DFT results

PBE run on Mn (Fm-3m, No. 225), neutral Cᵢ, 27-atom cell, from the pure elements (remark: doubtful) finished: energy of formation = -0.22 eV
LDA run on SiCO4 (C2221), neutral O vacancy (site 2 of 2), 24-atom cell, from the pure elements (remark: doubtful: it includes the strain energy of another functional's geometry) finished: energy of formation = 4.93 eV
PBEsol run on C15 ZrMn₂, neutral Mn(Zr), 24-atom cell, Zr-rich finished: energy of formation = 1.59 eV
r2SCAN run on indium gallium phosphide (In₂GaP₃) (P3m1, No. 156), neutral Ga(In) (site 1 of 4), 36-atom cell, from the pure elements finished: energy of formation = -0.30 eV
TPSS run on tantalum niobium phosphide (TaNbP₄) (Cm, No. 8), neutral P(Ta), 36-atom cell, from the pure elements (remark: doubtful: it includes the strain energy of another functional's geometry) finished: energy of formation = 4.35 eV
PET-OMAD-S (machine-learned potential) run on Cu (Fm-3m), neutral N interstitial, 27-atom cell, from the pure elements finished: energy of formation = 1.88 eV
PBE+D3 run on Bi5SbSeTe8 (P1), neutral Se-on-Te antisite (site 6 of 8), 30-atom cell, from the pure elements (remark: doubtful: it includes the strain energy of another functional's geometry) finished: energy of formation = -0.28 eV
vdW-DF-cx run on lithium copper oxide (LiCu₃O₂) (R-3m, No. 166), neutral V(Li), 24-atom cell, from the pure elements finished: energy of formation = 2.81 eV
PET-OMat-S (machine-learned potential) run on In4GaAs5 (Cm), neutral As vacancy (site 2 of 5), 30-atom cell, from the pure elements finished: energy of formation = 2.07 eV
PBEsol+D3(BJ) run on Sr₂GaSbO₆ (I4/m, No. 87), neutral V(Sb), 40-atom cell, from the pure elements (remark: doubtful: it includes the strain energy of another functional's geometry) finished: energy of formation = 11.69 eV
r2SCAN run on VSi₃C₄ (P3m1, No. 156), neutral v(C) (site 2 of 4), 32-atom cell, from the pure elements (remark: doubtful: it includes the strain energy of another functional's geometry) finished: energy of formation = 2.52 eV
PBE run on TaSiC₂ (P3m1, No. 156), neutral V(Si) (site 1 of 2), under +1.5% of biaxial strain in the (0001) plane (on the ordered crystal's own axes), 32-atom cell, from the pure elements finished: energy of formation = 5.50 eV
r2SCAN run on C15 CaAl₂, neutral V(Ca), 24-atom cell, Al-rich (remark: doubtful) finished: energy of formation = 1.15 eV
revPBE run on ZrSi₅C₆ (R3, No. 146), neutral V(C) (site 4 of 4), 24-atom cell, from the pure elements (remark: doubtful: it includes the strain energy of another functional's geometry) finished: energy of formation = 3.77 eV
PET-OMat-S (machine-learned potential) run on fcc Ti, neutral Nᵢ, 27-atom cell, from the pure elements finished: energy of formation = -3.87 eV
LDA run on ZrTiN2 (R-3m), neutral Ti vacancy, 28-atom cell, from the pure elements (remark: doubtful: it includes the strain energy of another functional's geometry) finished: energy of formation = 3.86 eV
MACE-MPA-0 (machine-learned potential) run on intermetallic Al₃In (I4/mmm, No. 139), neutral In(Al) (site 1 of 2), 36-atom cell, In-rich finished: energy of formation = 0.47 eV
PBEsol run on Si₄Ge₃Sn (P3m1, No. 156), neutral V(Si) (next to 3 Ge and 1 Si), 32-atom cell, from the pure elements finished: energy of formation = 2.43 eV
PET-MAD-S 1.6 (machine-learned potential) run on Nb₂W₂CN₃ (Pm, No. 6), neutral V(N) (site 1 of 3), 24-atom cell, from the pure elements finished: energy of formation = 2.05 eV
MACE-MPA-0 (machine-learned potential) run on intermetallic Ti₃Al₅ (Pmmm, No. 47), neutral V(Ti) (next to 10 Al and 2 Ti), 32-atom cell, Al-rich finished: energy of formation = 0.90 eV
PBE run on barium titanium platinum oxide (Ba₄Ti₂PtO₁₀) (Cmce, No. 64), neutral Liᵢ, 34-atom cell, from the pure elements finished: energy of formation = 0.04 eV
PET-OMAD-S (machine-learned potential) run on NbRu2Al (Fm-3m), neutral Ru vacancy, 32-atom cell, from the pure elements finished: energy of formation = 2.52 eV
LDA run on Ge₄SSe₃, neutral V(Se) (site 2 of 3) in a sheet, 32-atom cell, from the pure elements (remark: doubtful) finished: energy of formation = 2.12 eV
PBEsol run on hcp Au, neutral V(Au), 36-atom cell, from the pure elements (remark: doubtful: it includes the strain energy of another functional's geometry) finished: energy of formation = 1.41 eV; vs experiment: Au (fcc, Fm-3m): vacancy formation energy 0.97 eV (monovacancy, positron annihilation)